Calculated properties

Co2Zn2Ga [P4/mbm]
functional: PBEsol
a: 5.882 angstrom
unit cell dimension c: 3.696 angstrom
calculated density: 8.269 g/cc
average nearest-neighbor distance: 2.367 angstrom
minimum nearest-neighbour distance: 2.271 angstrom

TaMo2C, thin (11-20)-oriented layer, film thickness ~8 Å, plane indexed on the ordered lattice, Cr replacing the outermost Mo atoms
functional: r2SCAN
remark: doubtful: this method may have relaxed the cell to another structure than the given one
WF: 3.8 eV

Ag2CuAl2 [Imm2], (010) surface, 7.5 Å film
functional: LDA
remark: doubtful: it includes the strain energy of another functional's geometry
surface energy per unit area: 1.4 J/m²

Ca3MgS2O2 [Cmmm]
functional: r2SCAN
Debye temperature derived from elastic moduli: 546.6 K

Mg2Zn4S5Te [P3]
functional: r2SCAN
a: 6.881 angstrom
unit cell dimension c: 6.427 angstrom

Mg2SiO4 (dimagnesium silicate) [Cmc21], tellurium replacing silicon (Te_Si), on 1 of 10 sublattice sites
functional: PBEsol
remark: doubtful: the cell isn't fully relaxed
calculated largest E_g near the Fermi energy: 3.150 eV
calculated HOMO-LUMO gap: 3.150 eV
expt.: undoped Mg2SiO4 (forsterite, Pnma): band gap = 7.8 eV

TaSnPtS6 [Cm], nanosheet, 2 monolayers
functional: rVV10
WF: 5.5 eV

Mg3Cd2ZnTe6 [P-4m2], neutral zinc-on-magnesium antisite (Zn_Mg) (site 2 of 2), 48-atom supercell, referenced to the pure elements
functional: HSE06
remark: doubtful: it includes the strain energy of another functional's geometry
ΔE_f: 0.9 eV